Calculations on Ti₃W₃Au₂ (space group R32) with r2SCAN+rVV10 yield an electronic DOS in a window of about ±0.2 eV centered on the Fermi energy of 0.897 states/eV per atom.
Calculations on FeGa (space group Pm3̄m) with DFT-r2SCAN yield an electronic DOS in a window of about ±0.2 eV centered on the Fermi energy of 0.981 states/eV per atom, an avg. Fermi velocity v_F of 3.672 10⁵ m/s, a spin polarization near the Fermi level of -72.79 % and a maximum local spin moment of 2.459 Bohr magnetons.
Calculations on MgRhZn (space group Amm2) with v2-sregTM yield an electronic DOS in a window of about ±0.2 eV centered on the Fermi energy of 0.259 states/eV per atom.
Calculations on Au₂SnSb (space group R3m) with MS1 yield an electronic DOS in a window of about ±0.2 eV centered on the Fermi energy of 0.445 states/eV per atom and an avg. Fermi velocity v_F of 9.833 10⁵ m/s.